{"compound": "second intermediate in the aqueous cleavage of the Si-N bond of Si(OH)3-NHSi(CH3)3 (a cluster model of SiCN) by F⁻", "system": "3 further explicit waters, etchant at 1 mol/L, associative path; at this point: adduct", "method": "B3LYP-D4/C-PCM", "length of the Si–N bond to the leaving group [Å]": 1.988, "new Si–F bond length [Å]": 1.720, "∠(new ligand–central atom–leaving group) [°]": 175}
{"compound": "HfO₂ (polar orthorhombic Pca2₁) doped with Mn on 9.38% of the cation sublattice and charge-balanced by vacancies on 4.69% of O sites", "system": "at zero stress, one Hf₂₉Mn₃O₆₁ SQS realization, spatially uniform switching, roles of polar and spacer layers exchanged", "method": "HSE06 on r2SCAN+rVV10 geometries", "remark": "the polar phase is strongly distorted", "calculated band gap (at the transition state) [eV]": 3.73}
{"compound": "Si(100)-(2×1) with every dimer capped by one OH and one H, the OH groups aligned on one side of the row", "system": "surface O atom (bonded to H and Si, and to Hf of the adsorbate; level with the adsorbate-free surface's top heavy atom; one of 2 alike) beside intact adsorbed HfCl4, surface concentration Γ = 0.85 nm⁻²", "method": "r2SCAN on r2SCAN+rVV10 geometries", "Bader effective charge of oxygen in the ground state [e]": -1.48, "Bader charge of O with the core hole (hole charge included) [e]": -0.92, "highest minus lowest initial-state O 1s core-level shift (CLS) among like atoms [eV]": 0.09}
{"compound": "the transition state of the gas-phase ligand exchange MoOCl3 + BH3 → MoH(O)Cl2 + BH2Cl", "system": "doublet path, step 2 of 2", "method": "ωB97X-D3(BJ)", "magnitude of ν_imag [cm⁻¹]": 95, "Mo···B separation in the additional bonding contact between the reactants [Å]": 2.30, "Mayer bond order (MBO) of the additional Mo–B bond linking the reactants": 0.47, "Mo···H separation in the additional bonding contact between the reactants [Å]": 1.94, "Mayer bond order (MBO) of the additional Mo–H bond linking the reactants": 0.31, "overall charge on the first reactant's atoms by Hirshfeld (stockholder) partitioning [e]": 0.09}
{"compound": "adsorbate-free W(110) paired with beta-Si₃N₄(0001) having 6.0 OH and 6.0 NH per square nanometre", "system": "initial uptake of tetrakis(dimethylamido)hafnium after the inhibitor (dimethylamino)trimethylsilane (100 Pa; a layer with a one-molecule gap in each cell wherever it stays), at 10 Pa precursor", "method": "transition-state theory on rev-vdW-DF2//r2SCAN+rVV10 (no better than guessing on published processes)", "remark": "this method missed its lab check on sticking probabilities; first steps on ideal surfaces, not a film's selectivity; the slab has a lower form; this approach missed its lab check on selectivity; uptake on W(110) may be too high; uptake on hydroxylated Si3N4 is rough", "log10(rate on W(110) / rate on hydroxylated Si₃N₄) at 150 °C": 0.0, "log10(rate on W(110) / rate on hydroxylated Si₃N₄) at 250 °C": 0.0, "log10(rate on W(110) / rate on hydroxylated Si₃N₄) at 350 °C": 0.0}
{"compound": "ferroelectric lithium tantalate", "system": "W replacing Ta (W_Ta)", "method": "r2SCAN with HSE06 band edges", "remark": "such peaks were too low in GaN", "PL band maximum ħω_max for radiative capture of a VBM hole in charge state 0 [eV]": 3.20}
{"compound": "aqueous cleavage of the Si-O bond of Si(OH)3-OAs(OH)2 (a cluster model of arsenic-doped oxide) by F⁻", "system": "microsolvated by 3 extra waters, 1 mol/L etchant, associative route", "method": "PBE0-D3(BJ)/SMD//B3LYP-D4", "remark": "this method missed its lab check; the change with temperature is unreliable", "log10 of the Eyring rate constant per bond (s⁻¹) at 80 °C and 1 M etchant": 4.5}
{"compound": "cation–anion codoped Pca2₁ HfO₂ (La on 3.12% of cation sites, F on 1.56% of anion sites)", "system": "at zero stress, one Hf₃₁LaO₆₃F SQS realization, spatially uniform switching, roles of polar and spacer layers exchanged", "method": "r2SCAN+rVV10", "transition-state volume per cation [Å3]": 35.59, "calculated band gap (at the transition state) [eV]": 5.43}
{"compound": "decomposition of surface-bound CH₃NHCH to surface-bound CH₃NHC and hydrogen adatom on Cu(111)", "method": "rev-vdW-DF2", "remark": "this method missed its lab check", "barrier height from the adsorbed reactant to the transition state [eV]": 0.75}
{"compound": "a-ZrO₂", "system": "reaction Zr-O + H2O → Zr-OH + H-O of one molecule with one Zr-O bond, single representative site, initially r(Zr–O) = 2.05 Å, 6 O on the attacked Zr, 3 Zr on the leaving O, angles to the bond 99°/125°, final state (FS)", "method": "r2SCAN+rVV10", "remark": "a learned potential made the glass; other bonds change too; the attacked bond doesn't fully break", "Bader charge on the attacked Zr atom [e]": 2.67, "atoms-in-molecules (AIM) net charge of the leaving oxygen [e]": -1.34, "AIM charge on the oxygen atom from the reactant molecule [e]": -1.37, "partial charge (Bader) on the transferred H [e]": 0.62}
{"compound": "an isolated pair of neutral Nb and Tl atoms", "system": "lowest electronic state found, relative to the separate atoms", "method": "scalar-relativistic PBE0", "remark": "not checked against measurements", "interaction potential at an internuclear distance of 0.8 Å [eV]": 732.7, "interaction potential at an internuclear distance of 0.9 Å [eV]": 446.9, "interaction potential at an internuclear distance of 1 Å [eV]": 280.7}
{"compound": "wurtzite GaN co-doped with Ca (4.17% of cation sites) and Nb (2.08% of cation sites)", "system": "unstressed, one Ga₄₅Ca₂NbN₄₈ SQS, uniform polarity inversion across the flat-layer hexagonal state", "method": "HSE06 on r2SCAN+rVV10 geometries", "calculated band gap (at the transition state) [eV]": 2.62}
{"compound": "aluminum (Al)", "space_group": "Fm3̄m", "system": "N interstitial (Nᵢ), in the lowest-energy configuration along its migration path", "method": "r²SCAN", "remark": "the same calculation in PBEsol missed its lab check", "relaxation volume [Å3]": 11.6}
{"compound": "CH₃OH(ads) → CH₃O(ads) + H(ads) on Al-terminated Al₃Ta(110)", "method": "harmonic transition-state theory on rev-vdW-DF2", "remark": "this method missed its lab check on barriers", "log10 of the rate constant of the forward reaction in s⁻¹ at 200 °C": 9.5, "log10 of the rate constant of the forward reaction in s⁻¹ at 300 °C": 10.1, "log10 of the rate constant of the forward reaction in s⁻¹ at 400 °C": 10.5, "log10 of the reverse rate coefficient in s⁻¹ per surface site at 300 °C, for unit coverages of the reacting species": 2.1, "log10 of the reactive sticking probability at 300 °C": -0.3}
{"compound": "[MoOF₅(OH)]²⁻(aq) + HF(aq) ⇌ [MoOF₆]²⁻(aq) + H₂O", "method": "DLPNO-CCSD(T)/CBS//B3LYP-D4 plus ωB97M-V/SMD solvation with no outer waters", "remark": "not checked against measurements, and ωB97M-V/SMD's mean absolute error on binding constants is 8.1 log units", "decimal logarithm of the equilibrium constant K at 25 °C": 5.6}
{"compound": "bare Mo(110)", "system": "reaction H2 → H* + H*, 1.12 nm² cell", "method": "rev-vdW-DF2//r2SCAN+rVV10", "remark": "r2SCAN+rVV10 missed its lab check on barriers", "activation barrier from the adsorbed state [eV]": 0.07, "apparent activation energy relative to the separated reactants [eV]": -0.34}